According to DFT (r2SCAN), Ti3PdO (Pm-3m, no. 221) has a theoretical band gap of 0.00 eV.
At the hybrid DFT (HSE06) level, SrWO2N (P1, no. 1) shows a theoretical band gap of 0.00 eV.
According to r²SCAN+rVV10, Ba2CaBi2 (Cmc2_1, no. 36) has a theoretical band gap of 1.17 eV.
At the hybrid DFT (HSE06) level, La4NBrCl4 (C2/m) shows a theoretical band gap of 0.00 eV.
At the r²SCAN+U+rVV10 level, NaTl2VBr6 (R-3) shows a theoretical band gap of 1.20 eV.
At the hybrid DFT (HSE06) level, Li3Np3RuS8 (R-3m) shows a theoretical band gap of 0.00 eV.
At the hybrid DFT (HSE06) level, LaCuSn (F-43m, no. 216) shows a theoretical band gap of 0.00 eV.
According to hybrid DFT (HSE06), SiPI (Pca2_1, no. 29) has a theoretical band gap of 2.88 eV.
At the hybrid DFT (HSE06) level, CaCoF5 (Cm, no. 8) shows a theoretical band gap of 4.33 eV.
According to hybrid DFT (HSE06), MgMn2Fe2(PO4)4 (P1, no. 1) has a theoretical band gap of 0.91 eV.
At the hybrid DFT (HSE06) level, Sr3VO6 (Cmc21) shows a theoretical band gap of 2.32 eV.
According to hybrid DFT (HSE06), LiPuO4 (P2_1/c, no. 14) has a theoretical band gap of 3.20 eV.
According to hybrid DFT (HSE06), LaAcN2 (R-3m) has a theoretical band gap of 0.68 eV.
According to hybrid DFT (HSE06), FeScO2Cl2 (Pmm2) has a theoretical band gap of 3.43 eV.
According to r²SCAN+rVV10, La2As (I4/mmm, no. 139) has a theoretical band gap of 0.00 eV.
According to hybrid DFT (HSE06), Cr(BF4)2 (C2/c) has a theoretical band gap of 4.28 eV.